DFT results

DD-RSH-CAM predicts that Te vacancy in Bi4Te3S3 (space group R3m) (site 3a at 0 0 0.19) (remark: further charges may be stable) has a transition level above valence band (+2/+1) of 0.64 eV, a transition level below conduction band (+2/+1) of 0.00 eV, a transition level above valence band (+1/0) of 0.64 eV and a transition level below conduction band (+1/0) of 0.00 eV.